With DFT-r2SCAN, we obtain for gold incorporated on the palladium sublattice in pyrite-type palladium diarsenide (1 out of 8) a density of states within about 0.4 eV of the Fermi level of 0.241 states/eV per atom. Calculations on a neutral sodium-site vacancy in ZnMnNa₂Sb₂ in P-4m2 (24-site supercell) with DFT-PBE (remark: doubtful: the moment doesn't fit the electron count, so bands are partly filled on this k-mesh) yield a theoretical widest gap near the Fermi level of 0.369 eV and a theoretical gap between filled and empty levels of 0.000 eV. Calculations on Cd2SSe in P3m1 with PBE+D3(BJ) (remark: doubtful: it includes the strain energy of another functional's geometry) yield an energy of formation of -0.60 eV per atom. With DFT-PBE, we obtain for CoHfSi in F-43m a density of states within about 0.2 eV of the Fermi level of 1.356 states/eV per atom, a mean Fermi velocity of 1.786 10⁵ m/s, a spin polarisation near the Fermi level of -30.67 %, a largest spin moment on one atom of 0.449 μB, a shear modulus (Hill average) of 49.68 GPa and a Young's modulus (Hill average) of 134.9 GPa. With DFT-PBEsol, we obtain for Ge₂BiSbTe₅ in Cm an energy of formation of -0.08 eV per atom. With DFT-PBE, we obtain for a neutral oxygen-site vacancy (site 6 of 6) in Zn₃CdMg₂O₆ in Cm (24-site supercell) a mean outward shift of the defect site's first shell of neighbours of -0.045 Å and a largest shift of a host atom of 0.141 Å. With PW91, we obtain for a (100) slab of lithium thiophosphate (Li₃PS₄) in I-42m (5.5-Å-thick slab) an ionization potential of 5.73 eV. Calculations on a (111) slab of ferrite (iron) (8.2-Å-thick slab) with DFT-PBE yield a net moment of 2.48 μB per atom.